Calculated properties

crystal, case, theory, remark, result
amorphous In-Ga oxide (In:Ga = 3:1), "O atom (bonded to 4 In; 2.94 Å from the defect) (the lower in coupling of 2 such) at an O vacancy holding two H (charge 0; as two H on metals; the missing O was bonded to 4 In; nearest metals In at 2.2 Å, In at 2.2 Å, In at 2.2 Å, In at 2.4 Å and In at 3.7 Å)", r²SCAN, such values missed their lab check; a learned potential made the glass, quadrupole coupling C_Q of ¹⁷O -1.89 MHz; field-gradient asymmetry η 0.71
amorphous In2O3 (a-In2O3), "O atom (bonded to 4 In; 2.78 Å from the defect) at an O vacancy (charge +2; the missing O was bonded to 4 In; nearest metals In at 2.1 Å, In at 2.3 Å, In at 2.6 Å, In at 2.7 Å and In at 3.3 Å)", HSE06 on r2SCAN geometries, such values missed their lab check; a learned potential made the glass, quadrupole coupling C_Q of ¹⁷O 3.27 MHz
amorphous In-Ga-Zn oxide (In:Ga:Zn = 1:3:6), "O atom (bonded to 1 Ga and 3 Zn; 3.20 Å from the defect) at an O vacancy (charge +2; the missing O was bonded to 1 Ga and 3 Zn; nearest metals Zn at 2.3 Å, Zn at 2.5 Å, Zn at 2.6 Å, Ga at 2.8 Å and Zn at 3.2 Å)", r²SCAN, such values missed their lab check; a learned potential made the glass; includes a lasting rearrangement of the glass, quadrupole coupling C_Q of ¹⁷O -1.97 MHz; field-gradient asymmetry η 0.51
amorphous Ga-Zn-O with Ga:Zn = 2:1, "O atom (bonded to 2 Ga and 2 Zn; 2.78 Å from the defect) at interstitial H (charge -1; as H on metal; nearest metals Ga at 1.5 Å, Ga at 2.5 Å, Ga at 2.8 Å, Ga at 3.0 Å and Ga at 3.1 Å)", r²SCAN, such values missed their lab check; a learned potential made the glass; usually not the lowest form at this charge, quadrupole coupling C_Q of ¹⁷O -4.25 MHz; field-gradient asymmetry η 0.58
amorphous In-Ga-Zn oxide (In:Ga:Zn = 2:1:3), "O atom (bonded to 1 In, 1 Ga and 1 Zn; to 1 In, 1 Ga and 2 Zn without the defect; 3.43 Å from the defect) at interstitial H (charge +1; as a hydroxyl; nearest metals Zn at 2.4 Å, Zn at 2.5 Å, Zn at 2.6 Å, Ga at 2.9 Å and Zn at 3.2 Å)", LAK on r2SCAN geometries, such values missed their lab check; a learned potential made the glass; includes a lasting rearrangement of the glass, quadrupole coupling C_Q of ¹⁷O 4.14 MHz
amorphous Ga-Zn-O with Ga:Zn = 1:2, "O atom (bonded to 1 Ga and 3 Zn; to 3 Zn without the defect; 3.99 Å from the defect) at an O vacancy with one H 3.9 Å away (charge -1; as H on metal; the missing O was bonded to 1 Ga and 3 Zn; the metals nearest to the vacant site are Zn at 1.5 Å, Zn at 1.6 Å, Zn at 1.8 Å, Zn at 2.0 Å and Zn at 3.3 Å)", r²SCAN, "such values missed their lab check; a learned potential made the glass; metals trap two of the electrons, and in HSE06 such forms are almost never as stable as charge +1", quadrupole coupling C_Q of ¹⁷O 2.66 MHz; field-gradient asymmetry η 0.14
amorphous In-Ga-Zn oxide (In:Ga:Zn = 1:3:2), "O atom (bonded to 1 Ga and 3 Zn; 2.64 Å from the defect) at interstitial H (charge -1; as a hydroxyl; nearest metals Zn at 2.4 Å, Zn at 2.4 Å, Zn at 2.4 Å, Ga at 2.6 Å and In at 2.7 Å)", r²SCAN, "such values missed their lab check; a learned potential made the glass; metals trap two of the electrons, and in HSE06 such forms are almost never as stable as charge +1; includes a lasting rearrangement of the glass", quadrupole coupling C_Q of ¹⁷O -1.17 MHz; field-gradient asymmetry η 0.15
amorphous In-Ga-Zn oxide (In:Ga:Zn = 2:3:1), "O atom (bonded to 2 In and 1 Ga; 2.97 Å from the defect) at an O vacancy holding two H (charge 0; as two H on metals; the missing O was bonded to 2 In and 2 Ga; nearest metals Ga at 2.2 Å, In at 2.3 Å, In at 2.4 Å, Ga at 2.5 Å and In at 3.4 Å)", HSE06 on r2SCAN geometries, such values missed their lab check; a learned potential made the glass, quadrupole coupling C_Q of ¹⁷O 4.64 MHz
amorphous In-Ga-O with In:Ga = 1:2, "O atom (bonded to 1 In and 2 Ga at 1.83 to 2.20 Å), sample 4, generated by quenching, no defect introduced", LAK on r2SCAN geometries, such values missed their lab check; a learned potential made the glass, quadrupole coupling C_Q of ¹⁷O 4.08 MHz
amorphous InGaZnO_x (In/Ga/Zn molar ratio 1/1/2), "O atom (bonded to 1 In and 2 Ga; 3.90 Å from the defect) at interstitial H (charge +1; as a hydroxyl; nearest metals Ga at 2.4 Å, Zn at 2.5 Å, Ga at 2.7 Å, Zn at 2.8 Å and In at 2.9 Å)", r²SCAN, such values missed their lab check; a learned potential made the glass, quadrupole coupling C_Q of ¹⁷O 6.30 MHz; field-gradient asymmetry η 0.43
amorphous In-Ga-O with In:Ga = 2:1, "O atom (bonded to 2 In and 2 Ga at 1.88 to 2.46 Å), sample 7, generated by quenching, no defect introduced", r2SCAN with semicore states, such values missed their lab check; a learned potential made the glass, quadrupole coupling C_Q of ¹⁷O 3.60 MHz
amorphous InGaZnO4 (a-InGaZnO4), "O atom (bonded to 1 In and 2 Ga; to 2 In and 2 Ga without the defect; 3.36 Å from the defect) at an O vacancy holding one H (charge -1; as H on metal; the missing O was bonded to 3 In and 1 Zn; nearest metals In at 1.7 Å, Zn at 1.7 Å, In at 2.1 Å, In at 2.5 Å and Ga at 3.6 Å)", HSE06 on r2SCAN geometries, "such values missed their lab check; a learned potential made the glass; it may ionize in a larger cell; metals trap two of the electrons, and in HSE06 such forms are almost never as stable as charge +1", quadrupole coupling C_Q of ¹⁷O -3.51 MHz
amorphous InGaZnO_x (In/Ga/Zn molar ratio 1/2/1), "O atom (bonded to 1 In and 2 Ga; 3.22 Å from the defect) at interstitial H (charge -1; as a hydroxyl; nearest metals Ga at 2.3 Å, Ga at 2.4 Å, In at 2.5 Å, Ga at 2.6 Å and In at 2.9 Å)", HSE06 on r2SCAN geometries, "such values missed their lab check; a learned potential made the glass; metals trap two of the electrons, and in HSE06 such forms are almost never as stable as charge +1; includes a lasting rearrangement of the glass", quadrupole coupling C_Q of ¹⁷O 6.22 MHz
amorphous In-Ga-Zn oxide (In:Ga:Zn = 3:2:1), "O atom (bonded to 2 In, 1 Ga and 1 Zn; 3.65 Å from the defect) at an O vacancy (charge +2; the missing O was bonded to 2 In, 1 Ga and 1 Zn; nearest metals Ga at 2.0 Å, In at 2.1 Å, Zn at 2.2 Å, In at 2.2 Å and In at 3.4 Å)", LAK on r2SCAN geometries, such values missed their lab check; a learned potential made the glass, quadrupole coupling C_Q of ¹⁷O -2.92 MHz
amorphous Ga-Zn oxide (Ga:Zn = 1:5), "O atom (bonded to 1 Ga and 3 Zn at 1.87 to 2.06 Å), defect-free, quenched sample 5", LAK on r2SCAN geometries, such values missed their lab check; a learned potential made the glass, quadrupole coupling C_Q of ¹⁷O 3.32 MHz
amorphous Ga-Zn-O with Ga:Zn = 5:1, "O atom (bonded to 3 Ga at 1.81 to 1.99 Å), sample 8, generated by quenching, no defect introduced", r2SCAN with semicore states, such values missed their lab check; a learned potential made the glass, quadrupole coupling C_Q of ¹⁷O 4.42 MHz
amorphous In-Ga-Zn oxide (In:Ga:Zn = 10:1:1), "O atom (bonded to 3 In and 1 Zn at 2.00 to 2.28 Å), defect-free, quenched sample 7", LAK on r2SCAN geometries, such values missed their lab check; a learned potential made the glass, quadrupole coupling C_Q of ¹⁷O 2.32 MHz
amorphous InGaZnO_x (In/Ga/Zn molar ratio 5/1/6), "O atom (bonded to 2 In and 3 Zn; 2.79 Å from the defect) at an O vacancy with one H 2.4 Å away (charge -1; as H on metal; the missing O was bonded to 1 In and 2 Zn; the metals nearest to the vacant site are Zn at 1.5 Å, Zn at 1.6 Å, In at 2.4 Å, Zn at 2.8 Å and Zn at 2.9 Å)", HSE06 on r2SCAN geometries, "such values missed their lab check; a learned potential made the glass; it may ionize in a larger cell; metals trap two of the electrons, and in HSE06 such forms are almost never as stable as charge +1", quadrupole coupling C_Q of ¹⁷O 4.02 MHz
amorphous In-Ga-Zn oxide (In:Ga:Zn = 1:4:1), "O atom (bonded to 2 Ga and 1 Zn at 1.77 to 1.95 Å), defect-free, quenched sample 6", LAK on r2SCAN geometries, such values missed their lab check; a learned potential made the glass, quadrupole coupling C_Q of ¹⁷O 3.70 MHz
amorphous InGaZnO_x (In/Ga/Zn molar ratio 4/1/1), "O atom (bonded to 3 In and 1 Zn; 2.79 Å from the defect) at interstitial H (charge -1; as a hydroxyl; nearest metals In at 2.6 Å, In at 2.7 Å, In at 2.7 Å, In at 2.7 Å and In at 2.7 Å)", LAK on r2SCAN geometries, "such values missed their lab check; a learned potential made the glass; the structure isn't a minimum in HSE06; it may ionize in a larger cell; metals trap two of the electrons, and in HSE06 such forms are almost never as stable as charge +1", quadrupole coupling C_Q of ¹⁷O 1.64 MHz
amorphous In-Zn-O with In:Zn = 1:2, "O atom (bonded to 2 In and 1 Zn; 2.74 Å from the defect) at interstitial H (charge +1; as a hydroxyl; nearest metals In at 2.5 Å, In at 2.5 Å, In at 2.6 Å, In at 2.7 Å and In at 3.5 Å)", HSE06 on r2SCAN geometries, "such values missed their lab check; a learned potential made the glass; includes a lasting rearrangement of the glass; the sign means little, as η is near 1", quadrupole coupling C_Q of ¹⁷O -4.11 MHz
amorphous In-Ga oxide (In:Ga = 1:1), "O atom (bonded to 1 In and 2 Ga at 1.84 to 2.14 Å), defect-free, quenched sample 8", LAK on r2SCAN geometries, such values missed their lab check; a learned potential made the glass, quadrupole coupling C_Q of ¹⁷O 4.94 MHz
amorphous Ga-Zn-O with Ga:Zn = 1:1, "O atom (bonded to 3 Zn; 3.08 Å from the defect) at an O vacancy holding one H (charge +1; as H on metal; the missing O was bonded to 2 Ga and 1 Zn; nearest metals Ga at 1.8 Å, Zn at 2.0 Å, Ga at 2.8 Å, Ga at 3.5 Å and Ga at 3.6 Å)", LAK on r2SCAN geometries, such values missed their lab check; a learned potential made the glass, quadrupole coupling C_Q of ¹⁷O 2.94 MHz
amorphous In-Zn-O with In:Zn = 5:1, "O atom (bonded to 2 In and 1 Zn at 1.90 to 2.22 Å), sample 6, generated by quenching, no defect introduced", LAK on r2SCAN geometries, such values missed their lab check; a learned potential made the glass, quadrupole coupling C_Q of ¹⁷O 4.24 MHz